La-doped wurtzite GaN with La on 16.7% of cation sites, (0001) layer biaxially strained by +3%, one Ga$_{40}$La$_8$N$_{48}$ quasirandom cell, no configurational averaging
functional: DFT (r2SCAN)
remark: not checked against measurements
ε$_{11}$^S (static, ⊥ c): 14.03
static relative permittivity ε$_r$ along c at constant strain: 14.98

elementary step BCl$_3$* → BCl$_2$* + Cl* on B-covered Mo(321) with 23.4 preadsorbed B atoms per nm², surface cell area 1.11 nm²
functional: r2SCAN+rVV10//rev-vdW-DF2
remark: not checked against measurements; the surface itself rearranges; the layer rearranges into a lower form than its reference; an adsorbed state may be short-lived; the layer has a lower arrangement that the search missed
energy of reaction with all species adsorbed separately: -0.24 eV

free-standing HfO$_2$ slab (parent phase: cubic Fm-3m, orientation: (111), cation layers: 5), at +3% biaxial strain, bare, held to its symmetry
functional: PBEsol on r2SCAN+rVV10 geometries
remark: not checked against measurements
parent-crystal energy at the film's strain, referenced to the bulk monoclinic P21/c phase at zero strain: 257.3 meV per cation

α-cristobalite SiO2(101) with 4.9 single silanols per nm², O atom (in H3O3Si; bonded to O and Si) of the adsorbed product of the step O-SiH3* + O3 → O-SiH2(OOOH)* (earlier: SiH3(NiPr2) binds at O-H and loses NiPr2 as HNiPr2), coverage 0.61 per nm²
functional: PBEsol ΔSCF on r2SCAN+rVV10 geometries
remark: its lab check passed, but had no case like this; the product may have lower forms
BE(O 1s) relative to E$_{vac}$ of the surface prior to adsorption (single-line experimental calibration): 538.81 eV
O 1s BE shift from the substrate signal: 0.87 eV